First-principles data

Task: estimate the WC result for a thin (010)-oriented layer of FeSb2 (iron diantimonide) (thickness ~10 Å, Sn replacing the outermost Sb atoms).
Answer: calculated bandgap 0.0 eV

Task: estimate the r2SCAN result for a (0001)-oriented surface of intermetallic Li5In4 [P-3m1] (8.8 Å thick layer).
Answer: average DOS within approximately ±0.2 eV of the Fermi level 0.247 states/eV per atom

Q: What does r2SCAN give for a (11-20)-oriented surface of CuInSe2 (copper indium diselenide) [R3m] (4.1 Å thick layer)?
A: The CBM depth below vacuum is 3.9 eV.
Experimentally, CuInSe2 (chalcopyrite, I-42d) has an electron affinity of 4.58 eV (300 K).

Task: estimate the PBEsol result for the point defect Br_Se (4-fold site) in monoclinic trinickel tetraselenide (sublattice concentration 1/16).
Answer: substitutional energy 0.3 eV